DFT results

Calculations on N2H4* decomposition to 2 NH2* on the (0001) surface of ruthenium already carrying 1.3 cyclopentadienyl (Cp) groups per square nanometer (in-plane cell area 1.59 nm²) with r2SCAN+rVV10//rev-vdW-DF2 (remark: the same calculation in rev-vdW-DF2 missed its lab check on clean surfaces' barriers; the clean surface's cell may differ in width) yield an energy of the transition state less that on the clean surface, both relative to the gas of 0.29 eV.
Calculations on the reaction MoCl* → Mo* + Cl* on Mo(321) precovered with 7.2 Cl per nm² (in-plane cell area 1.11 nm²) with r2SCAN+rVV10//rev-vdW-DF2 (remark: the same calculation in rev-vdW-DF2 missed its lab check on clean surfaces' barriers; the barrier may be far too high, as the path may not begin at the reactant's lowest pose; the saddle has no imaginary mode on a rigid slab; the layer rearranges into a higher form than its reference, and a lower one may exist) yield an energy of the transition state less that on the clean surface, both relative to the gas of 2.55 eV.